RhCl(CO)2* → RhCl(CO)* + CO* on the (110) face of RhAl, Al/Rh-terminated, with 5.9 Cl nm⁻² preadsorbed (A = 1.01 nm²) was studied in rev-vdW-DF2, where its Rh-C distance in the transition state (breaking bond) equals 3.23 Å, its magnitude of the transition state's imaginary frequency (rigid slab) equals 20 cm-1, its net Bader charge on the adsorbate in the transition state equals -1.08 e and its zero-point correction to the forward barrier equals 0.01 eV.
Within rev-vdW-DF2, the reaction Rh(CH2CHCHCH2)(Cp)* → Rh(CH2CHCHCH2)* + (Cp)* on Rh(211) precovered with 7.3 CO per nm² (1.78 nm² cell) (remark: DFT didn't follow the whole path) is found to have a Rh-C distance in the transition state (breaking bond) of 3.03 Å, a magnitude of the transition state's imaginary frequency (rigid slab) of 69 cm-1, a net Bader charge on the adsorbate in the transition state of 0.28 e and a zero-point correction to the forward barrier of -0.10 eV.
Within rev-vdW-DF2, the reaction RhCl(CO)2* → RhCl(CO)* + CO* on Si-terminated MnP-type RhSi(011) (axes b < a < c) precovered with 20.2 Rh per nm² (A = 1.58 nm²) (remark: the surface itself rearranges) is found to have a Rh-C distance in the transition state (breaking bond) of 2.52 Å, a magnitude of the transition state's imaginary frequency (rigid slab) of 134 cm-1, a net Bader charge on the adsorbate in the transition state of -0.72 e and a zero-point correction to the forward barrier of -0.01 eV.